Calculated properties

crystal, space group, theory, result
Na3O2H2Br, "P2_1/m, #11", PBE, decomposition energy ΔEd (compound minus competing phases) 19 meV atom⁻¹
rhombohedral MnHgO3, -, r²SCAN, heat of formation -1.23 eV per atom
Ca2MnN3, C2/c, PBE, heat of formation -0.67 eV per atom
Al2LiSbO6, "R-3, #148", r²SCAN, V/N 9.4 Å3/atom